Computed values

- clean NiSi(010) (Pnma setting, b the shortest axis), surface Ni atom (bonded to 4 Si, and to Cl and Mo of the adsorbate; 0.4 Å above the adsorbate-free surface's top heavy atom) beside intact adsorbed MoO2Cl2, coverage = 0.89/nm2: r2SCAN ΔSCF on r2SCAN+rVV10 geometries (remark: its lab check passed, but had no case like this; the thin slab distorts; the surface is metastable, as it has a lower form; its calibration, in a metal, may not carry over) Ni 2p3/2 core-electron binding energy (CEBE) from E<sub>F</sub> on a scale anchored to one measured line 852.90 eV
- otherwise bare Al<sub>0.25</sub>Ga<sub>0.75</sub>N(10-10), reaction CH3* + H* → CH4(g) (recombinative desorption) at two bonded surface atoms (Ga-CH3 and N-H), in-plane supercell area 1.29 nm²: rev-vdW-DF2//r2SCAN+rVV10 (remark: not checked against measurements; one random arrangement of the alloy) reaction energy ΔE<sub>r</sub> to the isolated products 1.53 eV, pre-desorption reaction energy (to adsorbed products) 1.33 eV, E<sub>des</sub> of the gaseous product 0.20 eV